DFT results

| crystal | symmetry | system | theory | remark | result |
|---|---|---|---|---|---|
| Cr3Pd | Pm-3n | - | rev-vdW-DF2 | - | formation enthalpy 0.2 eV/atom |
| Ga₃Au₄La₂Sb | P4̄m2 | V_La×, 30-atom simulation cell | DFT-r2SCAN | - | mean radial displacement of the defect's first coordination shell (positive outward) 0.001 Å; largest atomic shift in the host crystal 0.151 Å |
| Ba5As3 | P63/mcm | - | DFT-r2SCAN | - | electronic density of states near the Fermi level (within about 0.4 eV) 0.343 states/eV per atom |
| AlPtLaSi₂ (100) surface | I4mm | d_slab = 13.0 Å | DFT-HSE06 | - | electronic density of states near the Fermi level (within about 0.2 eV) 0.231 states/eV per atom |
| A15 Nb3Si | Pm-3n | Ge substituting for Si, 1 in 8 | DFT-PBEsol | - | energy of substitution 0.3 eV |
| Sc7Ge2Te2 | Imm2 | - | HSEsol | - | electronic density of states near the Fermi level (within about 0.4 eV) 0.628 states/eV per atom |
| Ca2Pd3Bi | R-3m | - | rev-vdW-DF2 | - | elastic stiffness constant C33 119.9 GPa; elastic stiffness constant C44 20.55 GPa; νH 0.342 |
| PdCo₄Fe₃B₈ | P1 | - | DFT-PBEsol | - | formation enthalpy -0.4 eV/atom |
| Ca₂SiS₄ (calcium thiosilicate) | Fddd | Ag_Ca, sublattice concentration 1/8 | HISS | - | theoretical widest band gap in the vicinity of the Fermi level 2.773 eV; theoretical gap between the highest occupied and lowest unoccupied levels 1.321 eV; cell spin magnetic moment 1 μ_B; max. atomic spin moment ms 0.258 μ_B |
| AlCoLa₂O₆ | R3̄ | - | DFT-PBEsol | - | theoretical gap between the highest occupied and lowest unoccupied levels 0.840 eV |
| TiZr₂Ge₂ | P4/mbm | - | PET-MAD-S 1.6 (machine-learned potential) | - | bulk modulus 110 GPa |
| NbTe₅ | Cmcm | Te_Nb×, 36-atom simulation cell | mBEEF | - | electronic density of states near the Fermi level (within about 0.4 eV) 0.387 states/eV per atom |
| D019 AlLa₃ | - | - | DFT (LDA) | doubtful: it includes the strain energy of another functional's geometry | formation enthalpy -0.2 eV/atom |
| CdK₂GeSe₄ | I4̄2m | - | PET-OMat-S (machine-learned potential) | - | bulk modulus 20 GPa |
| InAg₂Zr (110) surface | P4mm | d_slab = 6.8 Å | DFT-r2SCAN | - | theoretical band-gap energy 0.0 eV |
| SnCa₂S₄ (100) surface | Pbam | d_slab = 10.6 Å | DFT-PBEsol | - | γ_surf 0.9 J m-2 |
| AgAu₃Pt₅Pd₂ | Cm | - | HLE17 | - | electronic density of states near the Fermi level (within about 0.4 eV) 0.972 states/eV per atom |
| ordered Cd₀.₄Zn₀.₆Te | Cm | V_Te× (site 4 of 5), 30-atom supercell, elemental reference states | DFT-HSE06 | - | energy of formation 3.1 eV |
| InScSe₂ (112̄0) surface | R3̄m | d_slab = 3.9 Å | DFT (LDA) | - | electron affinity χ 3.9 eV |
| NdH₃O₃ | P6₃/m | V_Nd×, 28-atom supercell, elemental reference states | DFT-PBEsol | - | energy of formation 9.7 eV |
| SnCdCu₂S₂Se₂ | C2 | Ga_Sn, sublattice concentration 1/4 | DFT-HSE06 | - | energy of substitution -0.1 eV |
| Cu₂Ba₃Cs₂Sb₂S₁₀ | P1̄ | Br_S (site 1 of 5), sublattice concentration 1/20 | DFT-HSE06 | - | length of lattice vector a 7.514 Å; lattice parameter b 8.989 Å; lattice parameter c 9.522 Å; average bond length at the dopant site (3 nearest neighbors) 2.955 Å; relative change in volume per atom 1.196 % |
| VRu3Ge2 | P4/mmm | - | DFT-r2SCAN | - | total magnetic moment per atom 0.2 μB per atom |
| TcCs₂Br₆ (111) surface | Fm3̄m | d_slab = 12.1 Å | DFT-r2SCAN | - | mean nearest-neighbour distance 2.789 Å; slab thickness between the outermost nuclei 9.092 Å; separation of the closest pair of atoms 2.514 Å |